When CsAu2P (space group Cmcm) is calculated with DFT-PBEsol (remark: without LO-TO splitting), the maximum zone-center phonon frequency (no LO-TO splitting) is 400 cm-1.

When a two-dimensional (2D) nanosheet of S6Se4Sn5 (space group No. 12) (1-layer-thick film) is calculated with HSE06+D3, the electron affinity is 4.92 eV.

We ran optB88-vdW on a Rh5Ru4(1 0 0) slab (space group No. 139) (slab thickness = 8.0 Å) (remark: doubtful: it includes the strain energy of another functional's geometry) and found that its specific surface energy is 2.81 J/m².

We ran DFT (LDA) on YScAgCu (space group F-43m) and found that its mean density of states in a window of roughly ±0.2 eV centred on EF is 0.710 states/eV per atom.